tetragonal Ni7Hf2Si5 in I4/mmm by r²SCAN -> occupied Ni d-state mismatch relative to palladium 0.22 eV
NbNiB2 in Pnma by r²SCAN -> occupied Ni d-state mismatch relative to palladium 0.32 eV
Ni2Zn2B in C2/m by r²SCAN -> occupied Ni d-state mismatch relative to palladium 0.26 eV
LaNi2Si2N in I4/mmm by r²SCAN -> occupied Ni d-state mismatch relative to palladium 0.50 eV
orthorhombic NiVAs2 in Pnma by r²SCAN -> occupied Ni d-state mismatch relative to palladium 0.37 eV
ZrNi4B2 in P42/mnm by r²SCAN -> occupied Ni d-state mismatch relative to palladium 0.21 eV
orthorhombic NiHfB2 in Pnma by r²SCAN -> occupied Ni d-state mismatch relative to palladium 0.17 eV